the reaction Pt(CH3)3(Cp)* → Pt(CH3)2(Cp)* + CH3* on Si-terminated PtSi(011) (axes b < a < c) precovered with 17.7 Pt per nm², 1.58 nm² cell; harmonic transition-state theory on r2SCAN+rVV10//rev-vdW-DF2 (remark: the same calculation in rev-vdW-DF2 missed its lab check on clean surfaces' barriers; the barrier may be far too high, as the path may not begin at the reactant's lowest pose; may be too fast, as any rise to the separated fragments isn't counted); log10 of the reactive sticking coefficient at 300 °C: 0.0
copper in Fm-3m, solute Pb on the (111) surface, (332) vicinal, no reconstruction, step B (close-packed, triangular microfacet), 11.7 Å terraces, 1 Pb/7.6 Å of step, vs. first-layer Pb_Cu at mid-terrace; r2SCAN+rVV10 on rescaled PBEsol geometries (remark: not checked against measurements; sensitive to the k-mesh); site energy E_site of an impurity substituting for a host Cu atom in the step-edge row: -0.38 eV; site energy for substitution of a top-layer Cu atom at the foot of the step: 1.44 eV; energy of the adatom site at the step, with the extra Cu atom at its bulk chemical potential: -0.20 eV; energy of the terrace adatom site, with the extra Cu atom at its bulk chemical potential: 0.37 eV
interstitial O near the interface of SiO2 on the polar faces of 4H-SiC (model 3), 4.6 Å into the 4H-SiC from interface 1, the Si face, (0001), of 4H-SiC against SiO2, bonded to 1 C + 1 Si at charge 0, bonded to 3 Si at charge -2; HSE06 hybrid DFT (remark: one site in one model); net spin magnetic moment in charge state -1: 1 Bohr magnetons; shortest bond length of the O atom, to C, charge state -1: 1.394 Å; intrinsic atomic orbital (IAO) partial charge of O in charge state -1: -0.69 e; largest local magnetic moment by Hirshfeld analysis, on Si, charge state -1: 0.17 Bohr magnetons
molybdenite (moly disulfide) in P6₃/mmc, selenium dopant on a sulfur site adjacent to a selenium dopant on a sulfur site (Se_S–Se_S), 2H stacking, cell parameters taken from experiment, defect charge 0; r2SCAN meta-GGA (remark: such values missed their lab check, which had only other elements); initial-state contribution to the Mo 3d XPS binding-energy shift from the pristine crystal, averaged over 3 atoms 1.9 Å from the defect centre: -0.13 eV; initial-state contribution to the S 2p XPS binding-energy shift from the pristine crystal, averaged over 11 atoms 3.5 Å from the defect centre: -0.02 eV; Mo 3d XPS binding energy shift from the pristine host (initial-state approximation, one atom 3.7 Å away from the defect center): -0.04 eV; initial-state contribution to the Mo 3d XPS binding-energy shift from the pristine crystal, averaged over 2 atoms 4.8 Å from the defect centre: -0.04 eV; initial-state contribution to the Mo 3d XPS binding-energy shift from the pristine crystal, averaged over 2 atoms 4.9 Å from the defect centre: -0.04 eV; S 2p XPS binding energy shift from the pristine host (initial-state approximation, one atom 5.7 Å away from the defect center): -0.03 eV
Al(CH₃)I₂ + HI → AlI₃ + CH₄ (gas-phase protonolysis); ωB97M-V//ωB97X-D3(BJ) (remark: this method missed its lab check on activation energies); enthalpy barrier at 298 K with respect to the free reactants on the singlet potential energy surface: 27.2 kJ/mol
4H-carborundum, gallium dopant on a silicon site adjacent to a scandium dopant on a silicon site (Ga_Si–Sc_Si), ground-state structure at each charge state q; DD-r2SCAN (remark: not checked against measurements); lowest diagonal component of the elastic dipole tensor in its principal axes, for charge state -1 and a Fermi level at the valence band edge (positive if it swells the crystal): 15.8 eV; elastic dipole tensor, middle principal component, q = -1, E_F at VBM, positive if the defect expands the lattice: 21.4 eV; maximum principal elastic dipole, charge -1, E_F − E_VBM = 0 (positive for expansion): 22.0 eV
rutile titanium(IV) oxide, ruthenium dopant on a titanium site (Ru_Ti), charge -1, spin 1/2, about D2h symmetry, nucleus: Ti with 6 O at 1.94 to 2.01 Å, 3.57 Å from the atom with the most spin, mean of 4 alike; HSE06 hybrid DFT (remark: not checked against measurements); ⁴⁷Ti QCC: -20.0 MHz; asymmetry parameter η: 0.54
Fe in place of Hf at the 180° domain wall on (010) in polar orthorhombic (Pca21) Hf0.5Zr0.5O2, with the tetragonal pattern reversed and the polar layers in register, which is locally Pbca, cations ordered in planes that alternate along c, charge -1, defect at (0, 0, 0) of the non-polar parent's cell, one defect per 53 Å² of wall; HSE06 on r2SCAN+rVV10 geometries (remark: not checked against measurements; uncorrected for its images' field, which can attract the wall); domain-wall binding energy of the defect (positive = bound): 0.003 eV; unsigned energy difference of the defect between the two domains: 0.000 eV
divanadium nitride in P-31m, vacancy-mediated migration of yttrium, on the V sublattice, in a pair with one V vacancy; RPBE on r2SCAN geometries (remark: not checked against measurements; activation energies built on it missed their lab check); energy barrier for migration parallel to [001]: 3.03 eV; E_m (3D), upper bound: 3.17 eV; highest saddle-point energy for solute jumps, relative to the most stable solute–vacancy pair: 1.52 eV
bare (110)-oriented tungsten surface, Cl atom (bonded to Zr, and to W of the surface; one of 3 alike) of intact adsorbed ZrCl4, 0.88 nm⁻² coverage; RPBE ΔSCF on r2SCAN+rVV10 geometries (remark: its lab check passed, but had no case like this; partly dissociated, with a bond stretched by over 18%); Cl 2p3/2 core-level binding energy relative to E_F (calibrated against one experimental peak): 198.95 eV
the gas-phase protolysis Ir(acac)(cod) + CH3CH(CH3)OH → Ir(CH3CH(CH3)O)(cod) + Hacac, Hacac: acetylacetone (enol), acac: acetylacetonate, cod: 1,5-cyclooctadiene; collision-limit rate theory on r2SCAN-D4//ωB97X-D3(BJ) (remark: the same calculation in ωB97M-V missed its lab check on rates; no saddle was found, and the real rate may be far lower); upper bound on log10 k_HPL at 100 °C (k in cm³/molecule/s): -27.3; upper bound on log10 k_HPL at 200 °C (k in cm³/molecule/s): -23.5; upper bound on log10 k_HPL at 300 °C (k in cm³/molecule/s): -20.9; upper bound on log10 k_HPL at 400 °C (k in cm³/molecule/s): -19.2
β-Ga2O3 in C2/m, Li on Ga's site next to Zr on Ga's site, charge -1, on the Ga site with 6 O at 1.94 to 2.07 Å; r2SCAN meta-GGA; Bader charge of one Ga atom 2.8 Å from the defect center: 2.00 e; Bader charge of one O atom 3.3 Å from the defect center: -1.31 e; Bader charge of one O atom 3.4 Å from the defect center: -1.31 e; Bader charge of one O atom 3.5 Å from the defect center: -1.32 e; Bader charge of one O atom 3.6 Å from the defect center: -1.34 e; Bader charge of one Ga atom 4.0 Å from the defect center: 2.00 e